Calculated properties

With HSE06 hybrid DFT, we obtain for an ordinary C–C bond carrying an added F atom near the interface of SiO₂ on the polar surfaces of 4H-SiC (model 4) (1.1 Å into the 4H-SiC from interface 1, the Si face, (0001), of 4H-SiC against SiO2) (remark: one site in one model; the passivant doesn't stay bonded at the defect; the defect moves or rebonds away from this site; not checked against measurements) a F binding energy, interstitial reference 7.2 Å into the 4H-SiC (positive = bound), p-type limit with EF at the 4H-SiC VBM of 3.20 eV.